First-principles data

crystal	symmetry	functional	calculated bandgap energy [eV]
Cs<sub>2</sub>Ni<sub>3</sub>Se<sub>4</sub>	Fmmm	r2SCAN50	5.25